crystal & case & functional & remark & net Pt growth per cycle (100 °C) [atoms/nm²] & net Si growth per cycle (100 °C) [atoms/nm²] & net Pt growth per cycle (200 °C) [atoms/nm²] & net Si growth per cycle (200 °C) [atoms/nm²] \\
\hline
thermal ALD of PtSi on Si-terminated PtSi(011) (axes b < a < c) from Pt(MeCp)(CH3)3, then SiH3N(CH3)2 & doses: 10 Pa for 2 s then 100 Pa for 10 s, with 5 s purges & a mean-field microkinetic model on rev-vdW-DF2 (worse than guessing on published processes) & this model missed its lab check; growth from the precursor alone may be false; the model has no sink for the precursor's carbon, so any that stays limits growth; saturation is unsure, as dense layers rebuild the surface; no growth of PtSi, with solid SiC favoured; that may be false, as this functional puts deposition too far uphill & 0.00 & 0.00 & 0.00 & 0.00 \\